Calculated properties

r2SCAN on r2SCAN+rVV10 geometries predicts that the adsorbed product of the step O-H* + Ta(NtBu)(NEt2)3 → O-Ta(NtBu)(NEt2)2* + HNEt2 on hydroxylated m-ZrO2(-111) slab with 4.5 bridge-bonded OH per nm² of surface (coverage = 0.75/nm2) (remark: the product may have lower forms) has an adsorbate-induced vacuum level shift relative to the adsorbate-free surface of -0.41 eV.

r2SCAN on r2SCAN+rVV10 geometries gives reacted acetylacetone (enol) (split into C5H7O2 (on Hf) and H (on O)) on bare amorphous HfO2 (coverage 0.84 per nm²) (remark: one small patch, and a learned potential made the glass; other products may be lower) an adsorbate-induced vacuum level shift relative to the adsorbate-free surface of -1.22 eV.

r2SCAN on r2SCAN+rVV10 geometries predicts that intact adsorbed SiMe3(NMe2) on fluorinated wurtzite ZnO(10-10), with 11.9 F per nm² (coverage 0.75 per nm²) (remark: the surface is metastable, as it has a lower form; a bond of the surface opens) has an adsorbate-induced vacuum level shift relative to the adsorbate-free surface of -1.67 eV.